Computed values

formula  system  theory  remark  shortest Hf–F bond length [angstrom]  length of the longest hafnium–fluorine bond [angstrom]  length of the shortest bond from hafnium to surface nitrogen [angstrom]  maximum bond length r_max(Hf–N_surf) [angstrom]  perpendicular height above the outermost heavy atom of the adsorbate-free substrate [angstrom]
TiN(111) slab capped by a complete layer of NH in place of the next N plane  Hf atom (bonded to 4 F, and to 3 N of the surface) of intact adsorbed HfF4, coverage 1.08 per nm²  r2SCAN+rVV10  an idealized termination  1.97  1.98  2.35  2.63  1.8